Simulation summary

WGaI6 [F-43m, no. 216] | DFT-PBEsol | electronic density of states near the Fermi level (within about 0.2 eV): 0.784 states/eV per atom
Fe2Co5Ni [I4/mmm], -3% uniaxial strain along [001] | DFT-PBEsol | electronic density of states near the Fermi level (within about 0.2 eV): 1.042 states/eV per atom | spin polarisation near the Fermi level: -52.16 % | largest local spin magnetic moment μ_spin: 2.523 μB | magnetocrystalline anisotropy energy (positive for an easy axis): -0.011 meV per atom | MCA energy density (+ easy axis, − easy plane): -0.167 MJ/m³ | local orbital moment on the most magnetic species: 0.047 μB
Mo4Pt5Pd [P4/mmm, no. 123] | DFT-r2SCAN | electronic density of states near the Fermi level (within about 0.2 eV): 0.833 states/eV per atom
Nb3MoC4 [R-3m, no. 166] | BEEF-vdW | electronic density of states near the Fermi level (within about 0.2 eV): 0.418 states/eV per atom
ZrRuCo4 [F-43m, no. 216], +2% biaxial strain in the (001) plane | BEEF-vdW | electronic density of states near the Fermi level (within about 0.2 eV): 1.107 states/eV per atom | spin polarisation near the Fermi level: -61.54 % | largest local spin magnetic moment μ_spin: 1.502 μB
ordered Ge0.5Sn0.5TaC [I-4m2, no. 119] | OFR2 | electronic density of states near the Fermi level (within about 0.2 eV): 0.815 states/eV per atom
NbSnS2Se2 [P-3m1, no. 164], +1% biaxial strain in the (0001) plane, other dimensions held | r²SCAN+D3(BJ) | electronic density of states near the Fermi level (within about 0.2 eV): 0.372 states/eV per atom | strain energy per atom: 2.265 meV per atom | direction-averaged in-plane stress σ_ip (positive for tension): 1.700 GPa
MgZrZn [P4/nmm, no. 129], on the lattice of MgZrAg | DFT-HSE06 | electronic density of states near the Fermi level (within about 0.2 eV): 0.550 states/eV per atom
Co2PtPd [P4/mmm], -1% uniaxial strain along [001] | DFT-r2SCAN | electronic density of states near the Fermi level (within about 0.2 eV): 0.803 states/eV per atom | spin polarisation near the Fermi level: -65.18 % | largest local spin magnetic moment μ_spin: 2.164 μB | local orbital moment on the most magnetic species: 0.104 μB | applied uniaxial stress (σ > 0 for tension): -2.084 GPa
NbCu2Al [P4/mmm, no. 123] | OFR2 (remark: doubtful) | electronic density of states near the Fermi level (within about 0.2 eV): 0.533 states/eV per atom | average Fermi velocity: 5.468 10⁵ m/s
WMnPd4 [P4/mmm, no. 123] | WC (remark: not the ground state) | electronic density of states near the Fermi level (within about 0.2 eV): 0.559 states/eV per atom | spin polarisation near the Fermi level: 3.65 % | largest local spin magnetic moment μ_spin: 3.866 μB
NaUO4 [R-3m, no. 166], +3.6% biaxial strain in the (0001) plane, other dimensions held | DFT-r2SCAN | electronic density of states near the Fermi level (within about 0.2 eV): 0.396 states/eV per atom | strain energy per atom: 31.11 meV per atom | direction-averaged in-plane stress σ_ip (positive for tension): 9.367 GPa
TiSnS2Se2 [Cm, no. 8], -0.8% uniaxial strain along [010] | rev-vdW-DF2 | electronic density of states near the Fermi level (within about 0.2 eV): 0.220 states/eV per atom
RhCo5Ni4 [P3m1, no. 156], -0.75% biaxial strain in the (0001) plane | DFT-r2SCAN | electronic density of states near the Fermi level (within about 0.2 eV): 0.791 states/eV per atom | spin polarisation near the Fermi level: -63.58 % | largest local spin magnetic moment μ_spin: 1.972 μB
B4N2AsSb [P-4m2] | DFT-HSE06 | electronic density of states near the Fermi level (within about 0.2 eV): 0.064 states/eV per atom
L10 NiPd [P4/mmm, no. 123] | DFT-PBEsol | electronic density of states near the Fermi level (within about 0.2 eV): 1.619 states/eV per atom | average Fermi velocity: 2.751 10⁵ m/s | spin polarisation near the Fermi level: -74.52 % | G_VRH: 81.78 GPa | Hill-averaged Young's modulus: 217.0 GPa | C11: 320.1 GPa
Ag2Te2Se [C2/m, no. 12], -4.5% biaxial strain in the (001) plane | M11-L | electronic density of states near the Fermi level (within about 0.2 eV): 0.543 states/eV per atom
Ti6RhCu [I4/mmm, no. 139] | DFT-r2SCAN | electronic density of states near the Fermi level (within about 0.2 eV): 0.916 states/eV per atom
AuAg2Sn4 [C2/m], +3% biaxial strain in the (001) plane, other dimensions held | HSE12s | electronic density of states near the Fermi level (within about 0.2 eV): 0.353 states/eV per atom
PtPd6Au [P4/mmm, no. 123] | DFT (LDA) | electronic density of states near the Fermi level (within about 0.2 eV): 1.948 states/eV per atom
Rh7Ag [Fm-3m], +2.4% biaxial strain in the (001) plane | DFT-r2SCAN | electronic density of states near the Fermi level (within about 0.2 eV): 1.500 states/eV per atom | strain energy per atom: 16.19 meV per atom | direction-averaged in-plane stress σ_ip (positive for tension): 7.263 GPa
BaPdMnGa [R3m, no. 160] | WC | electronic density of states near the Fermi level (within about 0.2 eV): 0.779 states/eV per atom | average Fermi velocity: 2.586 10⁵ m/s | spin polarisation near the Fermi level: -33.54 % | largest local spin magnetic moment μ_spin: 3.613 μB
HfNb3Si2Ge2 [Pm, no. 6] | DFT-PBEsol | electronic density of states near the Fermi level (within about 0.2 eV): 0.570 states/eV per atom
CoRuCuAl2 [P4mm], +1.8% shear strain between [001] and [100] | SCAN+rVV10 | electronic density of states near the Fermi level (within about 0.2 eV): 0.655 states/eV per atom
MnWCo3 [Cc] | HISS | electronic density of states near the Fermi level (within about 0.2 eV): 0.330 states/eV per atom | spin polarisation near the Fermi level: -19.90 % | largest local spin magnetic moment μ_spin: 3.725 μB
TlFeSe2 [C2/m] | optB86b-vdW (remark: not the ground state; doubtful) | electronic density of states near the Fermi level (within about 0.2 eV): 0.657 states/eV per atom
TiPdSi2 [P4/mmm], -1% biaxial strain in the (001) plane | r²SCAN+rVV10 | electronic density of states near the Fermi level (within about 0.2 eV): 0.447 states/eV per atom | average Fermi velocity: 4.642 10⁵ m/s
Nb3V2W3 [Immm, no. 71] | DFT-r2SCAN | electronic density of states near the Fermi level (within about 0.2 eV): 0.837 states/eV per atom | G_VRH: 79.95 GPa | Hill-averaged Young's modulus: 214.4 GPa | VRH Poisson's ratio: 0.341 | aggregate compressional wave velocity V_P: 5.237 km/s | shear sound speed (polycrystalline): 2.572 km/s
PdAu5Zn4 [Cmmm, no. 65], on the lattice of PdAu5Cu4 | DFT-r2SCAN | electronic density of states near the Fermi level (within about 0.2 eV): 0.274 states/eV per atom
LaCoNiAs2 [P4/nmm, no. 129] | DFT-r2SCAN | electronic density of states near the Fermi level (within about 0.2 eV): 0.517 states/eV per atom
MgRh2CoC [P4/mmm, no. 123] | DFT (LDA) | electronic density of states near the Fermi level (within about 0.2 eV): 0.822 states/eV per atom | largest local spin magnetic moment μ_spin: 0.000 μB
NiAs-type niobium monosulfide [P63/mmc, no. 194] | DFT-HSE06 | electronic density of states near the Fermi level (within about 0.2 eV): 0.511 states/eV per atom | average Fermi velocity: 7.251 10⁵ m/s